{"compound": "MgCu2Ga", "space_group": "Fm-3m", "method": "r2SCAN", "width of the hyperbolic range of photon energy [eV]": 0.00, "chroma C*": 10, "lightness L*": 80, "redness a*": -7, "yellowness b*": -8, "least plasma energy over polarisations [eV]": 7.94}
{"compound": "PdIn2", "space_group": "Fm-3m, No. 225", "method": "r2SCAN", "width of the hyperbolic range of photon energy [eV]": 0.00, "chroma C*": 16, "lightness L*": 81, "redness a*": 14, "yellowness b*": -7, "least plasma energy over polarisations [eV]": 8.20}
{"compound": "KNa4In2", "space_group": "Pmmn", "method": "r2SCAN+rVV10", "width of the hyperbolic range of photon energy [eV]": 0.00, "chroma C*": 3, "lightness L*": 82, "redness a*": -2, "yellowness b*": 2, "least plasma energy over polarisations [eV]": 2.64}
{"compound": "Hf3ZrP4", "space_group": "P3m1, No. 156", "method": "r2SCAN", "width of the hyperbolic range of photon energy [eV]": 0.00, "chroma C*": 11, "lightness L*": 77, "redness a*": -3, "yellowness b*": 10, "least plasma energy over polarisations [eV]": 2.48}
{"compound": "K2Cd3Tl", "space_group": "R-3m, No. 166", "method": "r2SCAN", "width of the hyperbolic range of photon energy [eV]": 0.00, "chroma C*": 3, "lightness L*": 89, "redness a*": -1, "yellowness b*": 3, "least plasma energy over polarisations [eV]": 4.07}
{"compound": "TiPd8", "space_group": "I4/mmm, No. 139", "method": "r2SCAN", "width of the hyperbolic range of photon energy [eV]": 0.00, "chroma C*": 2, "lightness L*": 85, "redness a*": 0.00, "yellowness b*": -2, "least plasma energy over polarisations [eV]": 4.83}
{"compound": "Na3RhSi", "space_group": "P4/mmm", "method": "r2SCAN", "width of the hyperbolic range of photon energy [eV]": 0.00, "chroma C*": 1, "lightness L*": 77, "redness a*": 0.00, "yellowness b*": -1, "least plasma energy over polarisations [eV]": 1.37}
{"compound": "Ca2Pt2In", "space_group": "C2/c", "method": "r2SCAN", "width of the hyperbolic range of photon energy [eV]": 0.00, "chroma C*": 4, "lightness L*": 78, "redness a*": 0.00, "yellowness b*": 4, "least plasma energy over polarisations [eV]": 2.45}
{"compound": "AuGa9", "space_group": "R32, No. 155", "method": "r2SCAN", "width of the hyperbolic range of photon energy [eV]": 0.00, "chroma C*": 1, "lightness L*": 92, "redness a*": 0.00, "yellowness b*": 1, "least plasma energy over polarisations [eV]": 5.29}
{"compound": "Tl3NbMo2S6", "space_group": "P-62m, No. 189", "method": "r2SCAN", "width of the hyperbolic range of photon energy [eV]": 0.85, "chroma C*": 8, "lightness L*": 69, "redness a*": 1, "yellowness b*": -8, "least plasma energy over polarisations [eV]": 0.19}
{"compound": "CaMg4Pd", "space_group": "Pmma, No. 51", "method": "r2SCAN", "width of the hyperbolic range of photon energy [eV]": 0.00, "chroma C*": 3, "lightness L*": 89, "redness a*": -3, "yellowness b*": -1, "least plasma energy over polarisations [eV]": 4.49}
{"compound": "Zr2CCl2", "space_group": "P-3m1, No. 164", "method": "r2SCAN+rVV10", "width of the hyperbolic range of photon energy [eV]": 1.12, "chroma C*": 21, "lightness L*": 64, "redness a*": 13, "yellowness b*": 17, "least plasma energy over polarisations [eV]": 0.29}
{"compound": "Mg2AlSi3", "space_group": "P4/mmm, No. 123", "method": "r2SCAN", "width of the hyperbolic range of photon energy [eV]": 0.26, "chroma C*": 7, "lightness L*": 85, "redness a*": 4, "yellowness b*": -6, "least plasma energy over polarisations [eV]": 6.64}
{"compound": "BaMg3Cd2", "space_group": "P6/mmm", "method": "r2SCAN", "width of the hyperbolic range of photon energy [eV]": 0.00, "chroma C*": 2, "lightness L*": 86, "redness a*": 0.00, "yellowness b*": 2, "least plasma energy over polarisations [eV]": 4.58}
{"compound": "ScTiIr5P2", "space_group": "P4/mmm", "method": "r2SCAN", "width of the hyperbolic range of photon energy [eV]": 0.05, "chroma C*": 1, "lightness L*": 81, "redness a*": -1, "yellowness b*": -1, "least plasma energy over polarisations [eV]": 2.60}
{"compound": "half-Heusler MgCuSb", "method": "r2SCAN", "width of the hyperbolic range of photon energy [eV]": 0.00, "chroma C*": 5, "lightness L*": 74, "redness a*": -1, "yellowness b*": -5, "least plasma energy over polarisations [eV]": 2.20}
{"compound": "Mg6Ir7Al16", "space_group": "Fm-3m", "method": "r2SCAN", "width of the hyperbolic range of photon energy [eV]": 0.00, "chroma C*": 9, "lightness L*": 77, "redness a*": -3, "yellowness b*": 9, "least plasma energy over polarisations [eV]": 2.95}
{"compound": "ScTi3As2", "space_group": "I4mm, No. 107", "method": "r2SCAN", "width of the hyperbolic range of photon energy [eV]": 0.00, "chroma C*": 5, "lightness L*": 75, "redness a*": 2, "yellowness b*": 5, "least plasma energy over polarisations [eV]": 2.33}
{"compound": "Nb5Sb4", "space_group": "I4/m, No. 87", "method": "r2SCAN", "width of the hyperbolic range of photon energy [eV]": 0.00, "chroma C*": 2, "lightness L*": 75, "redness a*": 0.00, "yellowness b*": 2, "least plasma energy over polarisations [eV]": 2.65}
{"compound": "LiAcSb2Se", "space_group": "I4/mmm", "method": "r2SCAN+rVV10", "width of the hyperbolic range of photon energy [eV]": 1.66, "chroma C*": 15, "lightness L*": 80, "redness a*": -5, "yellowness b*": 14, "least plasma energy over polarisations [eV]": 1.21}
{"compound": "BaPb2Sb", "space_group": "P4/mmm, No. 123", "method": "r2SCAN+rVV10", "width of the hyperbolic range of photon energy [eV]": 0.00, "chroma C*": 3, "lightness L*": 88, "redness a*": -1, "yellowness b*": 2, "least plasma energy over polarisations [eV]": 5.17}
{"compound": "Ta2Nb3", "space_group": "Fmmm, No. 69", "method": "r2SCAN", "width of the hyperbolic range of photon energy [eV]": 0.00, "chroma C*": 4, "lightness L*": 75, "redness a*": 3, "yellowness b*": -3, "least plasma energy over polarisations [eV]": 7.43}
{"compound": "HgGe3Te4", "space_group": "Pm-3m", "method": "r2SCAN+rVV10", "width of the hyperbolic range of photon energy [eV]": 0.00, "chroma C*": 1, "lightness L*": 90, "redness a*": 1, "yellowness b*": 0.00, "least plasma energy over polarisations [eV]": 2.13}
{"compound": "D023 MgAg3", "method": "r2SCAN", "width of the hyperbolic range of photon energy [eV]": 0.00, "chroma C*": 25, "lightness L*": 95, "redness a*": -1, "yellowness b*": 25, "least plasma energy over polarisations [eV]": 6.29}
{"compound": "LuMgPd2", "space_group": "P4/mmm, No. 123", "method": "r2SCAN", "width of the hyperbolic range of photon energy [eV]": 0.00, "chroma C*": 10, "lightness L*": 80, "redness a*": 0.00, "yellowness b*": 10, "least plasma energy over polarisations [eV]": 6.12}
{"compound": "NaAcSb2Se", "space_group": "P21/m, No. 11", "method": "r2SCAN+rVV10", "width of the hyperbolic range of photon energy [eV]": 0.27, "chroma C*": 8, "lightness L*": 77, "redness a*": -1, "yellowness b*": 8, "least plasma energy over polarisations [eV]": 0.59}
{"compound": "tin ditelluride", "space_group": "P3m1, No. 156", "method": "r2SCAN", "width of the hyperbolic range of photon energy [eV]": 0.00, "chroma C*": 3, "lightness L*": 85, "redness a*": -1, "yellowness b*": -3, "share of sunlight that a flat surface absorbs [%]": 32}
{"compound": "BaPd2InSn", "space_group": "P4/nmm, No. 129", "method": "r2SCAN", "width of the hyperbolic range of photon energy [eV]": 0.00, "chroma C*": 25, "lightness L*": 84, "redness a*": -6, "yellowness b*": 25, "least plasma energy over polarisations [eV]": 3.53}
{"compound": "BaSrNi4P4", "space_group": "P4/mmm, No. 123", "method": "r2SCAN", "width of the hyperbolic range of photon energy [eV]": 0.00, "chroma C*": 10, "lightness L*": 66, "redness a*": 7, "yellowness b*": 7, "least plasma energy over polarisations [eV]": 2.94}
{"compound": "BaTh2Sb4Te2", "space_group": "I4/mmm, No. 139", "method": "r2SCAN+rVV10", "width of the hyperbolic range of photon energy [eV]": 1.02, "chroma C*": 0.00, "lightness L*": 71, "redness a*": 0.00, "yellowness b*": 0.00, "least plasma energy over polarisations [eV]": 0.80}
{"compound": "La2TeI2", "space_group": "R-3m", "method": "r2SCAN", "width of the hyperbolic range of photon energy [eV]": 0.94, "chroma C*": 20, "lightness L*": 53, "redness a*": 0.00, "yellowness b*": 20, "least plasma energy over polarisations [eV]": 0.25}
{"compound": "NbSiSb", "space_group": "P4/nmm, No. 129", "method": "r2SCAN", "width of the hyperbolic range of photon energy [eV]": 0.00, "chroma C*": 6, "lightness L*": 75, "redness a*": 1, "yellowness b*": -6, "least plasma energy over polarisations [eV]": 2.36}